At the HSE06 level, a neutral silicon vacancy (V_Si) (next to 8 Ni and 1 Pt) in PtNi3Si2 (P4mm, #99) (24-atom cell) shows a density of states within about 0.4 eV of the Fermi level of 0.289 states/eV per atom. At the LDA level, Zr4AlC2Sb (P-6m2, #187) shows a density of states within about 0.2 eV of the Fermi level of 0.381 states/eV per atom. At the r2SCAN level, a neutral yttrium-on-platinum antisite (Y_Pt) in YPt2Al3 (P-3m1, #164) (54-atom cell, from the pure elements) shows a defect formation energy of 3.42 eV. At the vdW-DF3-opt1 level, the (001) surface of BaSe3 (Cmcm, #63) (5.8 Å film) shows an ionization potential of 4.92 eV.